Calculated properties

[scalar-relativistic CCSD(T)] pair of neutral V and Pt atoms in vacuum, lowest electronic state found, head-on collision, vs. center-of-mass energy (remark: not checked against measurements; lacks spin-orbit coupling, which matters here): turning-point distance for a collision energy of 3 eV = 1.593 Å, turning-point distance for a collision energy of 10 eV = 1.468 Å, turning-point distance for a collision energy of 30 eV = 1.297 Å, turning-point distance for a collision energy of 100 eV = 1.070 Å
[HSE06 ΔSCF on r2SCAN geometries] melt-quenched amorphous InGaZnO4 (quench rate 3 K/ps), O atom (of those within 4 Å) whose 1s level changes most at an O vacancy holding two H (charge 0) (remark: not checked against measurements; a learned potential made the glass; some sites include a lasting rearrangement of the glass): average O 1s chemical shift from the mean oxygen binding energy in the defect-free film (7 sites) = -0.22 eV, O 1s core-level binding energy shift relative to the O average in the defect-free film (minimum over 7 sites) = -0.69 eV, highest of 7 site-resolved oxygen 1s binding-energy shifts, with the oxygen mean in the defect-free film taken as zero = 0.25 eV, 1σ scatter in ΔEB(O 1s) over 7 sites = 0.36 eV
[HSE06 on r2SCAN+rVV10 geometries] monoclinic (P21/c) ZrO2 with Ca on 3.12% of the cation sites, compensating vacancies on 1.56% of the O sites and uncompensated vacancies on 1.56% of the O sites, stress-free, one quasi-random Zr31CaO62 cell (remark: not checked against measurements): top of the occupied states relative to that of the polar Pca2_1 phase, anion-aligned = -0.17 eV, CBO with respect to the polar Pca21 phase, aligned at the anions = -0.12 eV
[r2SCAN+rVV10] a shorted capacitor of tetragonal (P4mm) BaTiO3 (001) between SrO-ended SrRuO3(001) electrodes, 17 cation planes thick, ending in TiO2, cubic perovskite SrRuO3 strained to fit the film, abrupt single-domain model, with Zr in place of all the outermost cations at its top interface, polarized toward the top interface (remark: not checked against measurements): out-of-plane E-field in the film (negative if depolarizing) = -1.6 MV/cm